DFT results

1. alpha-Al2O3 (space group No. 167), Ni replacing Al, net spin 2 μB at charge -1 and 1 μB at charge -2: DFT-HSE06 (remark: such values missed their lab check) emission width at 0 K (hole capture at charge -2) 0.69 eV